r2SCAN+rVV10 gives CeBiOS2 in R-3m a computed bandgap energy of 0.27 eV.

HSE06 gives Cs$_{3}$Ta$_{2}$As$_{4}$O$_{12}$Cl in #14 a computed bandgap energy of 4.41 eV.

HSE06 gives Sr$_{4}$AgO$_{6}$ in #2 a computed bandgap energy of 1.39 eV.

HSE06 gives sodium zirconate in #70 a computed bandgap energy of 6.10 eV.

DD-RSH-CAM with spin-orbit coupling predicts that Al2Te2O9 in R-3c has a computed bandgap energy of 4.46 eV.

HSE06 gives LiPrSi$_{2}$O$_{6}$ in #15 (remark: 4f levels left out) a computed bandgap energy of 6.63 eV.

r2SCAN gives Zr7Sn2N6 in P-3m1 a computed bandgap energy of 0.00 eV.

an optimally tuned hybrid with spin-orbit coupling predicts that SrZn$_{2}$As$_{2}$ in #164 has a computed bandgap energy of 1.08 eV.